Simulation summary

rhombohedral MgB2GeO6 (R-3, rhombohedral) was studied in PBEsol, where its enthalpy of formation equals -2.35 eV/atom.